Computed values

GaInCoO4 (Imma, orthorhombic) (T/K = 600) was studied in r2SCAN+U, where its 100 × F_cubic/F_harmonic at classical thermal displacements equals 24, its 4ph percentage of the scattering rate of heat-carrying modes equals 9 and its percent of lattice heat conduction due to interband phonon tunneling equals 5.